Simulation summary

formula & symmetry & functional & result \\
\hline
YB3O6 & P21 & r2SCAN & calculated density 4.30 g/cm3; energy above the convex hull of competing phases 28 meV/atom; atomization energy per atom 6.91 eV atom⁻¹ \\
CsMnCu3As2 & P-3m1 & r2SCAN+rVV10 & net magnetic moment μ 0.00 μB/atom \\
sodium triborate (NaB3O5) & Fdd2 & PBE & net magnetic moment μ 0.00 μB/atom \\
Fe2UO6 & P21/c & r2SCAN & maximum magnetic moment on an individual atom 3.62 μB; saturation magnetisation μ_0M_s 0.00 T; magnetic energy difference ΔE = E_other − E_FM (lowest-energy other order) -335 meV per magnetic atom \\
K2TlLa3Se6 & C2/m & r2SCAN+rVV10 & calculated density 5.11 g/cm3; energy above the convex hull of competing phases -1 meV/atom; atomization energy per atom 4.70 eV atom⁻¹ \\
YbOsIrB2 & C2/c & r2SCAN & calculated band-gap energy 0.00 eV \\
RaOs2O6 & Amm2 & r2SCAN & calculated band-gap energy 0.33 eV \\
Fe2CoSn3 & Cmmm & PBE & E_form -0.01 eV atom⁻¹ \\
KTl2BiF6 & Fm-3m & r2SCAN & atomic volume 21.1 Å3/atom \\
NaMn4O8 & F-43m & r2SCAN & atomic volume 10.7 Å3/atom \\
CoMnF4 & Cm & r2SCAN+U & E_form -2.63 eV atom⁻¹ \\
CsBeVO4 & P63 & r2SCAN+rVV10 & bulk elastic modulus 51 GPa \\
VWRe2B4 & Pmm2 & r2SCAN & atomic volume 9.8 Å3/atom \\
BaNiAc2O5 & Immm & r2SCAN+U & calculated band-gap energy 2.61 eV \\
RbPd2HgTl & I-4m2 & r2SCAN & calculated density 9.08 g/cm3; energy above the convex hull of competing phases 123 meV/atom; atomization energy per atom 2.43 eV atom⁻¹; density of states at the Fermi energy 0.33 per eV per atom \\
KMnHP3O10 & P-1 & r2SCAN+U & calculated density 2.74 g/cm3; energy above the convex hull of competing phases -5 meV/atom \\